DFT results

DFT-LDA gives ZrO2:Zn (Pca2₁, 3.12% cation-site substitution, 1.56% of O sites vacant for charge balance) ((001) film at 0% biaxial strain, one quasi-random Zr31ZnO63 cell, uniform polarization reversal with oxygen crossing the cation planes, through Pbcm) (remark: not checked against measurements) an energy barrier for polarization reversal of 125.8 meV per formula unit, a relative energy of the reversed state (initial state = 0, dopants not redistributed) of 0.0 meV per formula unit and a c-axis spontaneous polarization, half the polarization change on switching of 65.9 μC cm⁻².